We ran DD-r2SCAN on a Ti_Hf center in monoclinic HfO2 (total spin moment of 1 μB in the +1 charge state and 0 μB in the 0 charge state) (remark: such values missed their lab check) and found that its effective vibrational energy ħΩ of the charge +1 state along the +1/0 configuration coordinate is 31 meV, its Franck–Condon energy EFC in final charge state 0, from the ground-state geometry of initial charge state +1 is 1.41 eV, its SHR in charge state 0, from the geometry of charge state +1 is 37, its effective vibrational energy ħΩ of the charge 0 state along the +1/0 configuration coordinate is 33 meV and its PL band width W(0 K) for electron capture by the +1 state is 0.57 eV. When Ag on Ga's site in InGaZnO4 (P2/m) (with its cations ordered, net spin 1 μB at charge +1 and 0 μB at charge 0) is calculated with HSE06 (remark: such values missed their lab check), the effective vibrational energy ħΩ of the charge +1 state along the +1/0 configuration coordinate is 17 meV, the Franck–Condon energy EFC in final charge state 0, from the ground-state geometry of initial charge state +1 is 0.87 eV, the SHR in charge state 0, from the geometry of charge state +1 is 33, the effective vibrational energy ħΩ of the charge 0 state along the +1/0 configuration coordinate is 21 meV and the PL band width W(0 K) for electron capture by the +1 state is 0.41 eV.